Q: What does r²SCAN+rVV10 give for an F atom (in F2HOTi; bonded to Ti; accepting an H bond from O; one of 2 alike) of the adsorbed product of the step O-TiF3* + H2O → O-TiF2(OH)* + HF (earlier: TiF4 binds at O-H and loses F as HF) on TiO2(001) (anatase, hydroxylated, terminal OH at 4.7 nm⁻²) (adsorption density 0.78 nm⁻²) (remark: the real surface's full reconstruction is left out; the product may have lower forms)?
A: The bond length F-Ti is 1.82 Å, the hydrogen-bond length from H to its acceptor (accepted from O) is 1.87 Å and the height above the adsorbate-free surface's top heavy atom is 1.7 Å.